amorphous HfO2 with 6.7 OH per nm², (cyclopentadienyl)trimethoxohafnium adsorbed on a full inhibitor layer of butanethiol (bound by BuSH + OH* → C4H9S* + H2O; 3.3 per nm²), 1.19 nm² cell
functional: transition-state theory on optB88-vdW//r2SCAN+rVV10
remark: not checked against measurements; one patch of a glass that a learned potential made; with estimated vibrations
Arrhenius activation energy for molecular desorption (250 °C): 0.85 eV
lg(k_des/s⁻¹), molecular desorption, T = 150 °C: 8.2
lg(k_des/s⁻¹), molecular desorption, T = 250 °C: 10.2
lg(k_des/s⁻¹), molecular desorption, T = 350 °C: 11.5